Simulation summary

Task: estimate the r2SCAN result for GeSi7C8 (R3m) (+0.8% biaxial strain in the (0001) plane).
Answer: strain normal to the (0001) plane -0.144 %

Q: What does PBEsol give for nitratine (NaNO3) (R-3c) (+2.4% biaxial strain in the (0001) plane)?
A: The strain normal to the (0001) plane is -2.623 %.

Task: estimate the PBE result for Ga3InAs2Sb2 (P3m1) (+0.8% biaxial strain in the (0001) plane).
Answer: strain normal to the (0001) plane -0.311 %

Task: estimate the r2SCAN result for high quartz (SiO2) (-0.8% biaxial strain in the (0001) plane).
Answer: strain normal to the (0001) plane 0.945 %

Q: What does PBE give for ZnCoOTe (R3m) (-0.5% biaxial strain in the (0001) plane)?
A: The strain normal to the (0001) plane is 0.465 %.

Task: estimate the PBEsol result for Ni2CuSn (R3m) (-1% biaxial strain in the (0001) plane).
Answer: strain normal to the (0001) plane 0.850 %

Q: What does PBEsol give for FeRuBi2O6 (R3) (-2% biaxial strain in the (0001) plane)?
A: The strain normal to the (0001) plane is 3.964 %.

Q: What does PBE+D3(BJ) give for Sn4S7Se (P3m1) (-1.2% biaxial strain in the (0001) plane)?
A: The strain normal to the (0001) plane is 1.041 %.